Computed values

Mg at the Σ5 [001] symmetric tilt grain boundary with (210) boundary plane in fcc Ir, substitutional (Ir replaced), solute loading 3.03 atoms per nm²; PBEsol + Landauer transport (remark: the same calculation in r2SCAN missed its lab check on pure metals' clean boundaries; may not be converged); change in specific resistance relative to the clean grain boundary: 0.188 fΩ m²; RA product: 0.635 fΩ m²; mean electron reflectance: 56.7 %; conductance per area from the Landauer formula: 0.8929 ×10¹⁵ S/m²
pair of neutral Ar and Ag atoms in vacuum, lowest-energy electronic solution found, head-on encounter, energy as E_CM; scalar-relativistic ωB97M-V (remark: not checked against measurements); distance of closest approach at 1000 eV: 0.577 Å; distance of closest approach at 3000 eV: 0.3924 Å
P21/c monoclinic ZrO2 with 12.5% La and 6.25% Ge cation-site substitution and 3.12% compensating O-site vacancies, zero stress, one Zr26La4Ge2O62 special quasirandom structure (SQS); hybrid DFT (HSE06) (remark: not checked against measurements; the monoclinic phase is strongly distorted); calculated band gap (counting any defect levels): 5.3 eV
diamond cubic silicon in Fd-3m, fluorine–zinc defect pair (F_{i}–Zn_{Si}), charge +1, spin 1, about Cs symmetry, nucleus: Si with 4 Si at 2.34 to 2.36 Å, 3.68 Å from the atom with the most spin; DD-PBE0 on HSE06 geometries (remark: the ground state is unsure; not fully relaxed; sensitive to the k-mesh); spin density integrated over the atom's Voronoi cell: 0.039 electrons